[r2SCAN+SOC] HfTa2Nb2C5 (R-3m), neutral Hf vacancy, 40-atom cell, from the pure elements (remark: doubtful: it includes the strain energy of another functional's geometry): E_f = 6.7 eV
[PET-MAD-S 1.6 (machine-learned potential)] Ga3BNP3 (Amm2), neutral Ga-on-B antisite, 48-atom cell, from the pure elements: E_f = 0.0 eV
[PET-OMat-S (machine-learned potential)] Th2S3-type Ti2O3 (Pnma), substitutional Hf impurity at the Ti site (site 2 of 2), 1 out of 16: substitution energy = -0.7 eV
[DFT-r2SCAN] MoW3C4 (Imm2), (100) surface plane, thickness t = 4.3 Å: work function Φ = 4.5 eV
[DFT-PBEsol] TiFe6Sn6 (P6/mmm) (remark: not the ground state): DOS near EF (about ±0.4 eV) = 0.861 states/eV per atom, near-EF spin polarization = -22.47 %, maximum atom-resolved spin moment = 2.144 μ_B
[r2SCAN+rVV10] L21 AlCo2Ta, substitutional In impurity at the Ta site, 1 out of 8: DOS near EF (about ±0.4 eV) = 0.246 states/eV per atom, near-EF spin polarization = 87.24 %, total magnetization of the cell = 14 μ_B, maximum atom-resolved spin moment = 1.143 μ_B
[optB88-vdW] Al8PdTi2 (P4/mmm), substitutional Hf impurity at the Ti site, 1 out of 8 (remark: doubtful: it includes the strain energy of another functional's geometry): substitution energy = -0.1 eV
[TM] Ba4C4BrCl (C2) (remark: doubtful: the average over energy may be far from the value at the Fermi level itself, and can even change the other way): DOS near EF (about ±0.4 eV) = 0.362 states/eV per atom
[DFT-HSE06] Cu2MoTi5 (I4/mmm), (100) surface plane, thickness t = 11.1 Å (remark: doubtful: it includes the strain energy of another functional's geometry): γ_surf = 2.0 J/m²
[HISS] Be3N2, thin (10-10)-oriented layer, about 7 Å thick, with zinc in place of the outermost beryllium: calculated bandgap energy = 3.0 eV
[DFT-PBEsol] Ni3Rh2, thin (0001)-oriented layer, slab thickness ca. 10 Å, Miller indices {111} in the underlying cubic lattice, Cu substitution at the outermost Ni positions: magnetization M = 0.3 Bohr magnetons per atom
[DFT-r2SCAN] TiHf2N (Immm): lattice parameter a = 3.257 Å, b = 4.096 Å, c-axis length = 9.690 Å, ρ_calc = 10.76 g/cm3, avg. NN distance rNN = 2.134 Å, average distance from Ti to its 2 nearest neighbors = 2.048 Å
[DFT-PBEsol] BaPt2GeBi (P2_1/m), (010) surface plane, thickness t = 9.3 Å: work function Φ = 3.6 eV
[r2SCAN+rVV10] MoWSSe3, substitutional Nb impurity at the W site in a sheet, 1 out of 6: substitution energy = -0.9 eV
[r2SCAN+SOC] Mg2AuAg (Fm-3m): DOS near EF (about ±0.2 eV) = 0.262 states/eV per atom, mean magnitude of the group velocity on the Fermi surface = 12.67 10⁵ m/s
[DFT-r2SCAN] FeZnPO5 (P-1), substitutional As impurity at the P site, 1 out of 4: total magnetization of the cell = 0.000 μ_B, maximum atom-resolved spin moment = 3.944 μ_B